Crystal & System & Method & Remark & Thermochemical threshold energy at 0 K [eV] \\
\hline
gas-phase dissociative ionization e⁻ + MoO2(NMe2) → MoO(NMe2)⁺ + O + 2 e⁻ & - & CCSD(T)//ωB97X-D3(BJ) & not checked against measurements; some of this molecule's thresholds have a large triples correction & 13.99 \\
electron-impact ion-pair formation from gas-phase CrOBr$_{2}$ giving CrOBr⁺ and Br⁻ & - & CCSD(T)//ωB97X-D3(BJ) & not checked against measurements; some of this molecule's thresholds have a large triples correction; spin-contaminated; a ground state's spin is unsure & 8.90 \\
electron-impact ion-pair formation from gas-phase MoO$_{2}$Br$_{2}$ giving MoOBr$_{2}$⁺ and O⁻ & - & B2GP-PLYP-D3(BJ)//ωB97X-D3(BJ) & not checked against measurements & 13.75 \\
gas-phase dissociative electron attachment e⁻ + GeMe3(NMe2) → GeMe2(NMe2)⁻ + CH3 & - & ωB97M-V//ωB97X-D3(BJ) & not checked against measurements & 1.97 \\
the gas-phase dissociative ionization e⁻ + RuO2Br → RuOBr + O⁺ + 2 e⁻ & - & r2SCAN-D4//ωB97X-D3(BJ) & not checked against measurements; a ground state's spin is unsure & 19.04 \\
the gas-phase dissociative ionization e⁻ + SiMe3(OH) → SiMe3 + OH⁺ + 2 e⁻ & - & ωB97M-V//ωB97X-D3(BJ) & not checked against measurements & 18.63 \\
gas-phase dissociative ionization e⁻ + MeCpH → C5H5⁺ (SMILES [C]1=CC=CC1) + CH3 + 2 e⁻ & parent molecule: 1-methylcyclopentadiene & ωB97M-V//ωB97X-D3(BJ) & a ground state's spin is unsure & 12.85 \\
the gas-phase dissociative ionization e⁻ + BBr2 → BBr + Br⁺ + 2 e⁻ & - & PBE0-D3(BJ)//ωB97X-D3(BJ) & not checked against measurements & 14.84 \\
the gas-phase dissociative electron attachment e⁻ + GeH3(OMe) → GeH2(OMe)⁻ + H & - & CCSD(T)//ωB97X-D3(BJ) & not checked against measurements & 1.72 \\
the gas-phase dissociative electron attachment e⁻ + GaCl(NEt2) → GaCl + NEt2⁻ & - & ωB97M-V//ωB97X-D3(BJ) & not checked against measurements & 0.06 \\
the gas-phase dissociative electron attachment e⁻ + IrO(OH) → IrO⁻ + OH & - & PBE0-D3(BJ)//ωB97X-D3(BJ) & not checked against measurements & 2.34 \\
gas-phase dissociative electron attachment e⁻ + SiH3(NHtBu) → SiH2(NHtBu)⁻ + H & - & r2SCAN-D4//ωB97X-D3(BJ) & not checked against measurements & 2.66 \\
dissociative ionization of gaseous SiF(OH)$_{2}$ into Si(OH)$_{2}$ + F⁺ + 2 e⁻ by electron impact & - & ωB97M-V//ωB97X-D3(BJ) & not checked against measurements & 21.79 \\
gas-phase ion-pair formation e⁻ + SnMe(NH2)2 → SnMe(NH2)⁺ + NH2⁻ + e⁻ & - & r2SCAN-D4//ωB97X-D3(BJ) & not checked against measurements & 8.99 \\
the gas-phase dissociative electron attachment e⁻ + CH2FI → CH2F + I⁻ & - & r2SCAN-D4//ωB97X-D3(BJ) & not checked against measurements & -0.85 \\
the gas-phase dissociative electron attachment e⁻ + Zr(NH2)4 → Zr(NH2)3 + NH2⁻ & - & ωB97M-V//ωB97X-D3(BJ) & not checked against measurements & 3.60 \\